With HSE12s, we obtain for La1 P2 Y1 (#123) a volume of 25.3 A^3/atom.
With GGA-PBEsol, we obtain for FrCsAt2 (P4/mmm) (+0.8% biaxial strain in the (001) plane) a volume of 50.7 A^3/atom.
Calculations on In3Al2As5 (I-4m2) with MACE-MPA-0 (machine-learned potential) yield a volume of 26.9 A^3/atom.
With r²SCAN, we obtain for Al5 Cu4 Rh1 (#123) a volume of 13.0 A^3/atom.